trigonal ScGeBi3Se7 (P3m1, #156)
functional: rev-vdW-DF2
theoretical band gap: 0.61 eV

rhombohedral magnesium silicon arsenide (MgSiAs2) (R-3m, #166), (0001) in-plane biaxial strain of +3%, no out-of-plane cell relaxation
functional: DFT (PBE)
remark: without LO-TO splitting
ω_max(Γ): 260 cm⁻¹

NaAgO (F-43m), +2% biaxial strain in the (001) plane
functional: DFT (PBEsol)
theoretical band gap: 0.00 eV

rock-salt indium monotelluride
functional: PBE+D3
bulk modulus: 45 GPa
expt.: bulk modulus 69.7 GPa (6-coordinate)